Q: What does r²SCAN+rVV10 give for an N atom (in C8H26N4Sn; bonded to H, 2 C and Sn; donating an H bond to O) of reacted Sn(NMe2)4 (turned into C8H26N4Sn (with H2 from the slab, on O)) on alpha-quartz SiO₂(0001) bearing 9.7 geminal silanol groups per square nanometer (areal coverage of 0.70 per square nanometer) (remark: other products may be lower)?
A: The interatomic distance between bonded N and H atoms is 1.07 Å, the interatomic distance between bonded N and C atoms is 1.48 Å, the interatomic distance between bonded N and Sn atoms is 2.23 Å, the H-bond distance between its own H and the accepting O atom is 1.57 Å and the vertical distance above the highest heavy atom of the adsorbate-free surface is 1.9 Å.